Calculated properties

## cubic GaAs, nitrogen substituting for arsenic adjacent to the hydrogen interstitial, charge 0, spin 1/2, about C3v symmetry, nucleus: As with 4 Ga at 2.43 to 2.45 Å, 2.43 Å from the atom with the most spin, mean of 3 alike
DD-PBE0 on HSE06 geometries results
quadrupole coupling constant e²qQ/h of ⁷⁵As: 8.86 MHz
spin density integrated over the atom's Voronoi cell: 0.050 electrons